Calculated properties

crystal & space group & system & theory & remark & defect formation enthalpy ΔHf [eV] \\
\hline
hexagonal LaZrNi₈B₂ (lanthanum zirconium nickel boride) & P6/mmm & neutral lanthanum on the nickel site (LaNi) (6-fold site), 36-atom cell, from the pure elements & rMS-RPBEl & doubtful: it includes the strain energy of another functional's geometry & 1.4 \\
monoclinic CsC₂O₂ & C2/m & neutral hydrogen interstitial (Hᵢ), 40-atom cell, from the pure elements & revTPSS & doubtful: it includes the strain energy of another functional's geometry & 1.9 \\
tetragonal Zr₂TiAu intermetallic & P4/mmm & neutral titanium vacancy (VTi), 32-atom cell, from the pure elements & SG4 & doubtful: it includes the strain energy of another functional's geometry & 2.8 \\
hexagonal Sc₄SnC₂Se & P6̄m2 & neutral selenium on the tin site (SeSn), 32-atom cell, from the pure elements & TM & doubtful: it includes the strain energy of another functional's geometry & -0.6 \\
tetragonal Sc₃TaPt₁₂ intermetallic & P4/mmm & neutral platinum vacancy (VPt) (site 1 of 5), 32-atom cell, from the pure elements & r²SCAN-L & doubtful: it includes the strain energy of another functional's geometry & 1.9 \\
TiCu6Al6 & C2/m & neutral Al-on-Cu antisite (site 2 of 2), 26-atom cell, from the pure elements & r2SCAN meta-GGA & - & 0.5 \\
monoclinic Ga₄N₂PAs & Pm & neutral gallium on the arsenic site (GaAs), 32-atom cell, from the pure elements & BEEF-vdW & doubtful: it includes the strain energy of another functional's geometry & 1.0 \\
orthorhombic Ta₂NbVN₄ (tantalum niobium vanadium nitride) & Pmm2 & neutral niobium on the vanadium site (Nb_V), 32-atom cell, from the pure elements & HSE06 hybrid DFT & doubtful: it includes the strain energy of another functional's geometry & -0.3 \\
monoclinic CsRb₃Cd₂Sn₂ intermetallic & Pm & neutral cesium on the rubidium site (CsRb) (site 1 of 3), 32-atom cell, from the pure elements & vdW-DF-C09 & doubtful: it includes the strain energy of another functional's geometry & -0.2 \\
hexagonal Hf₆RuIn₂ intermetallic & P6̄2m & neutral ruthenium on the hafnium site (RuHf) (13-fold site), 27-atom cell, from the pure elements & r²SCAN+SOC & doubtful: it includes the strain energy of another functional's geometry & 0.5 \\
rhombohedral ordered BaS₀.₂₅Se₀.₇₅ & R3̄m & neutral selenium vacancy (VSe) (site 2 of 2), 32-atom cell, from the pure elements & GGA-PBEsol & - & 4.3 \\
tetragonal PdIn₆ intermetallic & P4/mmm & neutral indium vacancy (VIn) (site 1 of 3), 28-atom cell, Pd-rich & GGA-PBEsol & - & 0.1 \\